Computed values

compound & symmetry & theory & result & experiment \\
\hline
LiAuIn4 & I422 & DFT (r2SCAN) & density ρ 8.44 g cm⁻³; energy above the convex hull of competing phases 69 meV atom⁻¹; E$_{coh}$ 2.65 eV per atom; total DOS at the Fermi energy 0.37 per eV per atom & - \\
CsBrF & I4/mmm & DFT (r2SCAN) & density ρ 4.16 g cm⁻³; energy above the convex hull of competing phases -18 meV atom⁻¹; E$_{coh}$ 2.93 eV per atom & - \\
lithium hydroselenide (LiHSe) & Ama2 & DFT (r2SCAN) & density ρ 2.62 g cm⁻³; energy above the convex hull of competing phases -16 meV atom⁻¹; E$_{coh}$ 2.89 eV per atom & - \\
CsTiCuBi$_2$ & I$\bar{4}$m2 & DFT-PBE & density ρ 6.77 g cm⁻³; energy above the convex hull of competing phases 53 meV atom⁻¹; E$_{coh}$ 3.11 eV per atom & - \\
Y$_3$Ge$_3$Br$_2$ & C2/m & r²SCAN+rVV10 & density ρ 5.67 g cm⁻³; energy above the convex hull of competing phases 39 meV atom⁻¹; E$_{coh}$ 4.81 eV per atom; total DOS at the Fermi energy 0.27 per eV per atom & - \\
Cu$_2$AgAu$_7$AlO$_2$ & P3m1 & r²SCAN+rVV10 & density ρ 14.68 g cm⁻³; energy above the convex hull of competing phases 42 meV atom⁻¹; E$_{coh}$ 4.36 eV per atom; total DOS at the Fermi energy 0.21 per eV per atom & - \\
KPO2Br2 & C2/c & r²SCAN+rVV10 & density ρ 2.93 g cm⁻³; energy above the convex hull of competing phases 51 meV atom⁻¹; E$_{coh}$ 3.88 eV per atom & - \\
K$_2$TaSbO$_6$ & R3 & DFT (r2SCAN) & density ρ 5.14 g cm⁻³; energy above the convex hull of competing phases 58 meV atom⁻¹; E$_{coh}$ 5.22 eV per atom & - \\
Zr$_3$ReIn$_2$ & P4/mmm & DFT-PBEsol & density ρ 9.40 g cm⁻³; total DOS at the Fermi energy 0.50 per eV per atom & - \\
NaOs2O5Cl2 & Amm2 & DFT (r2SCAN) & density ρ 5.68 g cm⁻³; E$_{coh}$ 4.59 eV per atom; total DOS at the Fermi energy 0.494 per eV per atom & - \\
KScTe$_2$ & R$\bar{3}$m & DFT-PBEsol & density ρ 4.50 g cm⁻³ & - \\
rock-salt ThGe & - & DFT (r2SCAN) & density ρ 8.95 g cm⁻³; E$_{coh}$ 5.82 eV per atom; total DOS at the Fermi energy 0.235 per eV per atom & density = 9.17 g/cm³ (theoretical) \\
LuCo$_3$B$_2$ & P6/mmm & DFT-PBEsol & density ρ 10.05 g cm⁻³; total DOS at the Fermi energy 0.47 per eV per atom & - \\
Ti$_3$Co$_3$B$_2$P & P$\bar{6}$2m & DFT (r2SCAN) & density ρ 6.38 g cm⁻³; E$_{coh}$ 5.65 eV per atom; total DOS at the Fermi energy 0.296 per eV per atom & - \\
SrGa$_2$H$_2$ & P$\bar{3}$m1 & DFT (r2SCAN) & density ρ 4.86 g cm⁻³; energy above the convex hull of competing phases -74 meV atom⁻¹; E$_{coh}$ 2.94 eV per atom; total DOS at the Fermi energy 0.03 per eV per atom & - \\
BiAlB2O6 & R-3, No. 148 & DFT (r2SCAN) & density ρ 5.76 g cm⁻³; energy above the convex hull of competing phases 3 meV atom⁻¹; E$_{coh}$ 6.01 eV per atom & - \\
MoO3 & Ima2 & r²SCAN+rVV10 & density ρ 4.46 g cm⁻³; energy above the convex hull of competing phases 22 meV atom⁻¹; E$_{coh}$ 5.71 eV per atom & MoO3 (molybdite, orthorhombic, Pnma): density = 4.692 g/cm³ (294 K); MoO3 (rhombic, Pnma): cohesive energy = 5.5367 eV per atom (0 K) \\
NbSeS & P63mc & DFT (LDA) & density ρ 5.96 g cm⁻³; total DOS at the Fermi energy 0.90 per eV per atom & - \\
Na7InS3 & I4/mmm & DFT-PBEsol & density ρ 2.39 g cm⁻³; total DOS at the Fermi energy 0.09 per eV per atom & - \\
Na5SnSb & R3m & DFT (r2SCAN) & density ρ 3.16 g cm⁻³; E$_{coh}$ 1.92 eV per atom; total DOS at the Fermi energy 0.313 per eV per atom & - \\
chalcopyrite BeCN$_2$ & I$\bar{4}$2d & DFT (r2SCAN) & density ρ 3.34 g cm⁻³; energy above the convex hull of competing phases 130 meV atom⁻¹; E$_{coh}$ 5.71 eV per atom & - \\
ThOS & P4/nmm & DFT (r2SCAN) & density ρ 8.67 g cm⁻³; energy above the convex hull of competing phases -109 meV atom⁻¹ & density = 8.78 g/cm³ (tetragonal) \\
FKO4SZn & P4/n, No. 85 & DFT (r2SCAN) & density ρ 2.90 g cm⁻³; energy above the convex hull of competing phases 56 meV atom⁻¹; E$_{coh}$ 4.12 eV per atom & - \\
La$_3$Mg$_2$In & P$\bar{3}$m1 & DFT (r2SCAN) & density ρ 5.15 g cm⁻³; energy above the convex hull of competing phases 15 meV atom⁻¹; E$_{coh}$ 3.25 eV per atom; total DOS at the Fermi energy 1.08 per eV per atom & - \\